Computed values

Calculations on K2Cu3As4O12 in C2/m with r2SCAN shifted to the HSE06 gap yield a n∞ of 1.83, a high-frequency dielectric constant ε∞ of 3.35, a real refractive index (589 nm) of 1.88, a birefringence Δn at long wavelengths of 0.175, an optical anisotropy Δn (589 nm) of 0.207 and an Abbe number (νd) of 24. Calculations on MgAl2TeS6 in C2/c with r2SCAN shifted to the HSE06 gap yield a n∞ of 2.66, a high-frequency dielectric constant ε∞ of 7.07, a real refractive index (589 nm) of 2.96, a birefringence Δn at long wavelengths of 0.172, an optical anisotropy Δn (589 nm) of 0.229 and a threshold energy for direct absorption of 1 per micrometer of 2.48 eV. With r2SCAN shifted to the HSE06 gap, we obtain for Cs2KGaH6 in Fm-3m a n∞ of 1.87, a high-frequency dielectric constant ε∞ of 3.50, a real refractive index (589 nm) of 1.93, an Abbe number (νd) of 21, a threshold energy for direct absorption of 1 per micrometer of 4.18 eV and a theoretical absorption edge offset above Eg of 1.34 eV. Calculations on CsTlPuO4 in Imma with r2SCAN shifted to the HSE06 gap yield a n∞ of 2.11, a high-frequency dielectric constant ε∞ of 4.47, a real refractive index (589 nm) of 2.40, a birefringence Δn at long wavelengths of 0.421, an optical anisotropy Δn (589 nm) of 0.987 and a threshold energy for direct absorption of 1 per micrometer of 2.46 eV. With r2SCAN+rVV10 shifted to the HSE06 gap, we obtain for Cd2At3Br in Pmm2 a n∞ of 2.21, a high-frequency dielectric constant ε∞ of 4.90, a real refractive index (589 nm) of 2.42, a birefringence Δn at long wavelengths of 0.082, an optical anisotropy Δn (589 nm) of 0.100 and a threshold energy for direct absorption of 1 per micrometer of 2.16 eV. With r2SCAN+U shifted to the HSE06 gap, we obtain for PbMgNiO4 in Imma a n∞ of 2.04, a high-frequency dielectric constant ε∞ of 4.16, a real refractive index (589 nm) of 2.11, a birefringence Δn at long wavelengths of 0.100, an optical anisotropy Δn (589 nm) of 0.110 and a threshold energy for direct absorption of 1 per micrometer of 3.15 eV. Calculations on K3Nd3P4S16 in C2/c with r2SCAN+rVV10 shifted to the HSE06 gap yield a n∞ of 2.12, a high-frequency dielectric constant ε∞ of 4.50, a real refractive index (589 nm) of 2.20, a birefringence Δn at long wavelengths of 0.062, an optical anisotropy Δn (589 nm) of 0.075 and an Abbe number (νd) of 19. Calculations on Ba2ScO3Cl in P4/nmm with r2SCAN shifted to the HSE06 gap yield a n∞ of 1.91, a high-frequency dielectric constant ε∞ of 3.64, a real refractive index (589 nm) of 1.94, a birefringence Δn at long wavelengths of 0.027, an optical anisotropy Δn (589 nm) of 0.028 and an Abbe number (νd) of 40. With r2SCAN+U+rVV10 shifted to the HSE06 gap, we obtain for TlWOCl4 in C2/m a n∞ of 2.31, a high-frequency dielectric constant ε∞ of 5.34, a real refractive index (589 nm) of 2.54, a birefringence Δn at long wavelengths of 0.163, an optical anisotropy Δn (589 nm) of 0.211 and a threshold energy for direct absorption of 1 per micrometer of 2.32 eV. With r2SCAN+U shifted to the HSE06 gap, we obtain for BaInMoF6 in P-3 a n∞ of 1.76, a high-frequency dielectric constant ε∞ of 3.10, a real refractive index (589 nm) of 1.84, a birefringence Δn at long wavelengths of 0.101, an optical anisotropy Δn (589 nm) of 0.210 and an Abbe number (νd) of 9.2. With r2SCAN shifted to the HSE06 gap, we obtain for CuScS2 in P3m1 a n∞ of 2.84, a high-frequency dielectric constant ε∞ of 8.08, a real refractive index (589 nm) of 3.21, a birefringence Δn at long wavelengths of 0.042, an optical anisotropy Δn (589 nm) of 0.077 and a threshold energy for direct absorption of 1 per micrometer of 2.68 eV. Calculations on Na2ZnO2 in P21/c with r2SCAN shifted to the HSE06 gap yield a n∞ of 1.74, a high-frequency dielectric constant ε∞ of 3.04, a real refractive index (589 nm) of 1.80, a birefringence Δn at long wavelengths of 0.039, an optical anisotropy Δn (589 nm) of 0.044 and an Abbe number (νd) of 15. Calculations on Na2CuO2 in Immm with r2SCAN shifted to the HSE06 gap yield a n∞ of 1.94, a high-frequency dielectric constant ε∞ of 3.76, a real refractive index (589 nm) of 2.11, a birefringence Δn at long wavelengths of 0.414, an optical anisotropy Δn (589 nm) of 0.689 and a threshold energy for direct absorption of 1 per micrometer of 2.59 eV. With r2SCAN+rVV10 shifted to the HSE06 gap, we obtain for Hg3O2(SO4) in P3121 a n∞ of 2.00, a high-frequency dielectric constant ε∞ of 4.00, a real refractive index (589 nm) of 2.06, a birefringence Δn at long wavelengths of 0.135, an optical anisotropy Δn (589 nm) of 0.143 and a threshold energy for direct absorption of 1 per micrometer of 2.68 eV. With r2SCAN+rVV10 shifted to the HSE06 gap, we obtain for Fr2Rb2CdSb2 in R-3m a n∞ of 2.42, a high-frequency dielectric constant ε∞ of 5.86, a real refractive index (589 nm) of 3.20, a birefringence Δn at long wavelengths of 0.548, an optical anisotropy Δn (589 nm) of 1.489 and a threshold energy for direct absorption of 1 per micrometer of 1.79 eV. Calculations on RbCuCrF6 in C2 with r2SCAN+U shifted to the HSE06 gap yield a n∞ of 1.48, a high-frequency dielectric constant ε∞ of 2.18, a real refractive index (589 nm) of 1.49, a birefringence Δn at long wavelengths of 0.051, an optical anisotropy Δn (589 nm) of 0.057 and an Abbe number (νd) of 59.